cobalt nickel indium antimonide CoNiInSb (Pmma), neutral Co-on-Sb antisite (Co_Sb), 32-atom simulation cell, with respect to the elemental phases by HSE (remark: doubtful: it includes the strain energy of another functional's geometry) -> defect formation energy 1.38 eV
MgCd2SeTe2 (C2), neutral Li at an interstitial site (Li_i), 24-atom simulation cell, with respect to the elemental phases by GGA-PBEsol -> defect formation energy -0.39 eV
strontium scandium antimonide SrScSb (I4/mmm), neutral Sb vacancy (V_Sb), 30-atom simulation cell, with respect to the elemental phases by GGA-PBEsol -> defect formation energy 3.92 eV
Ti-Mn compound TiMn2 (Fd-3m), neutral He at an interstitial site (He_i), Mn-rich environment, 24 atoms per supercell by r²SCAN (remark: doubtful: the cells may be in different spin or electronic states, so their differences needn't come from the stated change) -> defect formation energy 3.24 eV
cesium gallium selenide CsGaSe2 (C2/c), neutral Cs vacancy (V_Cs), 32-atom simulation cell, with respect to the elemental phases by r2SCAN+D3(BJ) -> defect formation energy 4.24 eV
magnesium cadmium zinc sulfide MgCd2Zn3S6 (P3m1), neutral Cd vacancy (V_Cd) (site 1 of 2), 48-atom simulation cell, with respect to the elemental phases by r2SCAN+SOC (remark: doubtful: it includes the strain energy of another functional's geometry) -> defect formation energy 4.06 eV
In6Al2N5P3 (Cm), neutral P vacancy (site 2 of 3), 32-atom cell, from the pure elements by GGA-PBEsol -> defect formation energy 1.07 eV
Zr-Ru-Sn compound Zr6RuSn2 (P-62m), neutral H at an interstitial site (H_i), 27-atom simulation cell, with respect to the elemental phases by r²SCAN -> defect formation energy -0.72 eV